- interstitial O in a-InGaZnO4 cooled at a rate of 3 K ps⁻¹, site hosting a peroxide anion at net defect charge 0, cation–O distances 2.05 Å (Zn), 2.24 and 2.26 Å (both In) for one atom, 2.13 and 2.17 Å (both In) for the other: HSE06 (remark: a learned potential made the glass; not checked against measurements, and a related check on crystals missed; the RPA puts such levels lower in energy; one site in one model; includes a lasting rearrangement of the glass) (0/2−) CTL below the CBM 0.94 eV